Simulation summary

## Ir₂Cd₃ (P3̄m1, no. 164)
HSE06 results
elastic modulus C33: 280.9 GPa
elastic modulus C44: 33.08 GPa
νH: 0.363
longitudinal wave speed cL in a polycrystal: 3.757 km/s
polycrystalline shear wave velocity: 1.743 km/s
θD from elastic constants: 217.9 K

## Ag₂TlBiCl₆ (R3, no. 146), (0001) in-plane biaxial strain of +3%
vdW-DF3-opt1 results
volume: 27.2 Å^3/atom

## CuAgGaBO₄ (I4̄, no. 82)
PBEsol results
E_form: -1.35 eV/atom

## NbCoGa₂ (P4/mmm, no. 123)
PET-OMat-S (machine-learned potential) results
bulk modulus K: 152 GPa

## ScAgTe₂ (P3̄m1, no. 164)
RPA@r2SCAN results
E_form: -0.91 eV/atom

## Rb₂PtF₄Cl₂ (I4/mmm, no. 139)
r2SCAN-L results
volume: 20.0 Å^3/atom

## Ta₂Se (P4/nmm, no. 129), ε_[110] = -0.8%, uniaxial
HSE06+D3(BJ) results
N(E) within ~0.2 eV of EF: 0.398 states/eV per atom
strain energy per atom: 1.226 meV atom⁻¹
σ (uniaxial, tension positive): -2.890 GPa

## Tl₃H₂F (I4/mmm, no. 139)
PBEsol results
remark: without LO-TO splitting
maximum zone-center phonon frequency (no LO-TO splitting): 704 cm-1

## Zn₂Si (Fm3̄m, no. 225), (001) in-plane biaxial strain of +2%
HSE12s results
volume: 17.7 Å^3/atom

## PbGe₈Si₃ (P3m1, no. 156)
GFN1-xTB (tight binding) results
remark: without LO-TO splitting
maximum zone-center phonon frequency (no LO-TO splitting): 371 cm-1

## CaYCuSi (F-43m)
r2SCAN results
E_form: -0.39 eV/atom

## Y₂TiInN (P4/mmm, no. 123), at the lattice parameters of Y₂HfInN
HSE06 results
theoretical E_gap: 0.00 eV

## Mg2La3Ag (P4/mmm)
r2SCAN+D3(BJ)-ATM results
E_form: -0.16 eV/atom

## Ba₂GeSe₄ (Ama2, no. 40)
r2SCAN results
remark: without LO-TO splitting
maximum zone-center phonon frequency (no LO-TO splitting): 278 cm-1

## BaIn₂TeSe₃ (C2, no. 5), (100) in-plane biaxial strain of -3%
HSE06 results
theoretical E_gap: 2.36 eV

## γ-CsPbI3 (Pnma), -2.4% uniaxial strain along [100], other dimensions held
HSE06 results
frequency of the lowest Γ-point optical mode (negative values denote imaginary frequencies): 15.67 cm-1

## Mg3ZnO4 (Pmm2), +3% biaxial strain in the (001) plane
r2SCAN results
strain energy per atom: 10.38 meV atom⁻¹
avg. in-plane stress (+ = tension): 5.126 GPa

## BaY3 (P4/mmm)
HSE06 results
theoretical E_gap: 0.00 eV

## CdMgAsO₄F (C2/c, no. 15)
SevenNet-l3i5 (machine-learned potential) results
E_form: -1.90 eV/atom

## ordered Mg₀.₂₅Zn₀.₇₅Se₀.₇₅Te₀.₂₅ (Amm2, no. 38), (001) in-plane biaxial strain of +1.5%
PET-OMAD-S (machine-learned potential) results
volume: 25.0 Å^3/atom

## Ba₄N₂FBr (R3̄m, no. 166)
LDA results
electron effective mass: 0.59 m₀

## Li₂CdSiSe₄ (I4̄, no. 82), ε_[100] = -1.6%, uniaxial
r2SCAN results
strain energy per atom: 0.574 meV atom⁻¹
σ (uniaxial, tension positive): -0.467 GPa

## TiWRhAl₃ (Amm2, no. 38)
r2SCAN+SOC results
N(E) within ~0.2 eV of EF: 0.546 states/eV per atom

## ordered Ga₀.₂₅Al₀.₇₅P₀.₇₅Sb₀.₂₅ (Cm, no. 8), at p = 4 GPa
HSE06 results
maximum distance from Ga to its first-shell neighbors: 2.405 Å
volume strain εV: -4.607 %